First-principles data

## La2Au4Zn3Ge [P-4m2]
r²SCAN results
rigidity modulus: 19.6 GPa
elastic modulus: 55.2 GPa
transverse contraction ratio: 0.41
density: 10.7 g/cc
bulk modulus B: 96.9 GPa
universal anisotropy factor AU: 1.1

## ScPdAgIn [F-43m]
r²SCAN results
real relative permittivity (n² − k²) at 633 nm: -4.7
imaginary part of the dielectric function at 633 nm: 7.8

## Y4PdZn3 [P4/mmm]
r²SCAN results
Y 4d PDOS at EF (states/eV/Y atom): 1.06
Pd 4d PDOS at EF (states/eV/Pd atom): 0.12
Zn 3d PDOS at EF (states/eV/Zn atom): 0.020

## Ba3Cu11 [Immm]
r²SCAN results
Im ε_inter at ħω = 0.5 eV: 58
Im ε_inter at ħω = 0.75 eV: 46
Im ε_inter at ħω = 1 eV: 37
Im ε_inter at ħω = 1.25 eV: 25
Im ε_inter at ħω = 1.5 eV: 22
Im ε_inter at ħω = 2 eV: 13

## Ca8Bi5Te [I-4]
r2SCAN+rVV10 results
Ca–Bi nearest-neighbor distance: 3.20 Å
Ca–Te nearest-neighbor distance: 3.21 Å

## C11H17NO9Zn [P1]
r2SCAN+rVV10 results
E_form: -0.65 eV per atom

## Ca2In3Bi3 [Pmmm]
r2SCAN+rVV10 results
DOS(EF) (with SOC): 0.42 per eV per atom

## HgTaI6 [C2/m]
HSE06 results
calculated band gap: 1.20 eV